Relaxed structures from a DFT study of CuPd (Pm-3m); in tension along [111]

They can include metastable forms, forms that only their symmetry keeps from distorting, and reference structures, such as a clean host or a free molecule. Many lattices were held, and may come from another functional.

The crystal (CuPd), relaxed in r2SCAN with its tensile strain held at 1% and its other strains free:
{"group": "R-3m", "cell": {"a": 4.203, "c": 5.213}, "sites": [["Cu", "3a", 0, 0, 0], ["Pd", "3b", 0, 0, 0.5]]}

The crystal (CuPd), relaxed in r2SCAN with its tensile strain held at 2.5% and its other strains free:
{"group": "R-3m", "cell": {"a": 4.187, "c": 5.29}, "sites": [["Cu", "3a", 0, 0, 0], ["Pd", "3b", 0, 0, 0.5]]}

The crystal (CuPd), relaxed in r2SCAN with its tensile strain held at 5% and its other strains free:
{"group": "R-3m", "cell": {"a": 4.16, "c": 5.419}, "sites": [["Cu", "3a", 0, 0, 0], ["Pd", "3b", 0, 0, 0.5]]}

The crystal (CuPd), relaxed in r2SCAN with its tensile strain held at 7.5% and its other strains free:
{"group": "R-3m", "cell": {"a": 4.134, "c": 5.549}, "sites": [["Cu", "3a", 0, 0, 0], ["Pd", "3b", 0, 0, 0.5]]}

The crystal (CuPd), relaxed in r2SCAN with its tensile strain held at 10% and its other strains free:
{"group": "R-3m", "cell": {"a": 4.111, "c": 5.678}, "sites": [["Cu", "3a", 0, 0, 0], ["Pd", "3b", 0, 0, 0.5]]}

The crystal (CuPd), relaxed in r2SCAN with its tensile strain held at 12.5% and its other strains free:
{"group": "R-3m", "cell": {"a": 4.086, "c": 5.807}, "sites": [["Cu", "3a", 0, 0, 0], ["Pd", "3b", 0, 0, 0.5]]}

The crystal (CuPd), relaxed in r2SCAN with its tensile strain held at 15% and its other strains free:
{"group": "R-3m", "cell": {"a": 4.061, "c": 5.936}, "sites": [["Cu", "3a", 0, 0, 0], ["Pd", "3b", 0, 0, 0.5]]}

The crystal (CuPd), relaxed in r2SCAN with its tensile strain held at 22.5% and its other strains free:
{"group": "R-3m", "cell": {"a": 3.986, "c": 6.323}, "sites": [["Cu", "3a", 0, 0, 0], ["Pd", "3b", 0, 0, 0.5]]}

The crystal (CuPd), relaxed in r2SCAN with its tensile strain held at 25% and its other strains free:
{"group": "R-3m", "cell": {"a": 3.961, "c": 6.452}, "sites": [["Cu", "3a", 0, 0, 0], ["Pd", "3b", 0, 0, 0.5]]}

The crystal (CuPd), relaxed in r2SCAN with its tensile strain held at 17.5% and its other strains free:
{"group": "R-3m", "cell": {"a": 4.036, "c": 6.065}, "sites": [["Cu", "3a", 0, 0, 0], ["Pd", "3b", 0, 0, 0.5]]}

The crystal (CuPd), relaxed in r2SCAN with its tensile strain held at 20% and its other strains free:
{"group": "R-3m", "cell": {"a": 4.011, "c": 6.194}, "sites": [["Cu", "3a", 0, 0, 0], ["Pd", "3b", 0, 0, 0.5]]}

The crystal (CuPd), relaxed in PBEsol with its tensile strain held at 1% and its other strains free:
{"group": "R-3m", "cell": {"a": 4.177, "c": 5.181}, "sites": [["Cu", "3a", 0, 0, 0], ["Pd", "3b", 0, 0, 0.5]]}

The crystal (CuPd), relaxed in PBEsol with its tensile strain held at 2.5% and its other strains free:
{"group": "R-3m", "cell": {"a": 4.161, "c": 5.258}, "sites": [["Cu", "3a", 0, 0, 0], ["Pd", "3b", 0, 0, 0.5]]}

The crystal (CuPd), relaxed in PBEsol with its tensile strain held at 5% and its other strains free:
{"group": "R-3m", "cell": {"a": 4.135, "c": 5.386}, "sites": [["Cu", "3a", 0, 0, 0], ["Pd", "3b", 0, 0, 0.5]]}

The crystal (CuPd), relaxed in PBEsol with its tensile strain held at 7.5% and its other strains free:
{"group": "R-3m", "cell": {"a": 4.109, "c": 5.514}, "sites": [["Cu", "3a", 0, 0, 0], ["Pd", "3b", 0, 0, 0.5]]}

The crystal (CuPd), relaxed in PBEsol with its tensile strain held at 10% and its other strains free:
{"group": "R-3m", "cell": {"a": 4.085, "c": 5.642}, "sites": [["Cu", "3a", 0, 0, 0], ["Pd", "3b", 0, 0, 0.5]]}

The crystal (CuPd), relaxed in PBEsol with its tensile strain held at 12.5% and its other strains free:
{"group": "R-3m", "cell": {"a": 4.061, "c": 5.771}, "sites": [["Cu", "3a", 0, 0, 0], ["Pd", "3b", 0, 0, 0.5]]}

The crystal (CuPd), relaxed in PBEsol with its tensile strain held at 15% and its other strains free:
{"group": "R-3m", "cell": {"a": 4.036, "c": 5.899}, "sites": [["Cu", "3a", 0, 0, 0], ["Pd", "3b", 0, 0, 0.5]]}

The crystal (CuPd), relaxed in PBEsol with its tensile strain held at 17.5% and its other strains free:
{"group": "R-3m", "cell": {"a": 4.011, "c": 6.027}, "sites": [["Cu", "3a", 0, 0, 0], ["Pd", "3b", 0, 0, 0.5]]}

The crystal (CuPd), relaxed in PBEsol with its tensile strain held at 22.5% and its other strains free:
{"group": "R-3m", "cell": {"a": 3.962, "c": 6.284}, "sites": [["Cu", "3a", 0, 0, 0], ["Pd", "3b", 0, 0, 0.5]]}

The crystal (CuPd), relaxed in PBEsol with its tensile strain held at 25% and its other strains free:
{"group": "R-3m", "cell": {"a": 3.937, "c": 6.412}, "sites": [["Cu", "3a", 0, 0, 0], ["Pd", "3b", 0, 0, 0.5]]}

The crystal (CuPd), relaxed in PBEsol with its tensile strain held at 20% and its other strains free:
{"group": "R-3m", "cell": {"a": 3.987, "c": 6.155}, "sites": [["Cu", "3a", 0, 0, 0], ["Pd", "3b", 0, 0, 0.5]]}

The crystal (CuPd), relaxed in RPBE with its tensile strain held at 1% and its other strains free:
{"group": "R-3m", "cell": {"a": 4.296, "c": 5.328}, "sites": [["Cu", "3a", 0, 0, 0], ["Pd", "3b", 0, 0, 0.5]]}

The crystal (CuPd), relaxed in RPBE with its tensile strain held at 2.5% and its other strains free:
{"group": "R-3m", "cell": {"a": 4.28, "c": 5.407}, "sites": [["Cu", "3a", 0, 0, 0], ["Pd", "3b", 0, 0, 0.5]]}

The crystal (CuPd), relaxed in RPBE with its tensile strain held at 5% and its other strains free:
{"group": "R-3m", "cell": {"a": 4.254, "c": 5.539}, "sites": [["Cu", "3a", 0, 0, 0], ["Pd", "3b", 0, 0, 0.5]]}

The crystal (CuPd), relaxed in RPBE with its tensile strain held at 7.5% and its other strains free:
{"group": "R-3m", "cell": {"a": 4.23, "c": 5.671}, "sites": [["Cu", "3a", 0, 0, 0], ["Pd", "3b", 0, 0, 0.5]]}

The crystal (CuPd), relaxed in RPBE with its tensile strain held at 10% and its other strains free:
{"group": "R-3m", "cell": {"a": 4.206, "c": 5.803}, "sites": [["Cu", "3a", 0, 0, 0], ["Pd", "3b", 0, 0, 0.5]]}

The crystal (CuPd), relaxed in RPBE with its tensile strain held at 12.5% and its other strains free:
{"group": "R-3m", "cell": {"a": 4.183, "c": 5.934}, "sites": [["Cu", "3a", 0, 0, 0], ["Pd", "3b", 0, 0, 0.5]]}

The crystal (CuPd), relaxed in RPBE with its tensile strain held at 15% and its other strains free:
{"group": "R-3m", "cell": {"a": 4.159, "c": 6.066}, "sites": [["Cu", "3a", 0, 0, 0], ["Pd", "3b", 0, 0, 0.5]]}

The crystal (CuPd), relaxed in RPBE with its tensile strain held at 17.5% and its other strains free:
{"group": "R-3m", "cell": {"a": 4.135, "c": 6.198}, "sites": [["Cu", "3a", 0, 0, 0], ["Pd", "3b", 0, 0, 0.5]]}

The crystal (CuPd), relaxed in RPBE with its tensile strain held at 22.5% and its other strains free:
{"group": "R-3m", "cell": {"a": 4.086, "c": 6.462}, "sites": [["Cu", "3a", 0, 0, 0], ["Pd", "3b", 0, 0, 0.5]]}

The crystal (CuPd), relaxed in RPBE with its tensile strain held at 25% and its other strains free:
{"group": "R-3m", "cell": {"a": 4.062, "c": 6.594}, "sites": [["Cu", "3a", 0, 0, 0], ["Pd", "3b", 0, 0, 0.5]]}

The crystal (CuPd), relaxed in RPBE with its tensile strain held at 20% and its other strains free:
{"group": "R-3m", "cell": {"a": 4.11, "c": 6.33}, "sites": [["Cu", "3a", 0, 0, 0], ["Pd", "3b", 0, 0, 0.5]]}
